Computed values

- L10 iron palladium (110) surface: DFT-r2SCAN E_vac − EF 4.50 eV